Computed values

HSE06 on r²SCAN geometries gives an O atom (bonded to 3 In and 1 Zn; 2.74 Å from the defect) at an O vacancy holding one H (charge +1; as H on metal; the missing O was bonded to 1 In, 1 Ga and 2 Zn; nearest metals Zn at 1.9 Å, Zn at 2.0 Å, Ga at 2.1 Å, In at 2.4 Å and In at 3.3 Å) in amorphous indium gallium zinc oxide with an atomic ratio of In:Ga:Zn = 2:3:1 (remark: such values missed their lab check; a learned potential made the glass) a ¹⁷O quadrupole coupling constant (C_Q) of 1.46 MHz.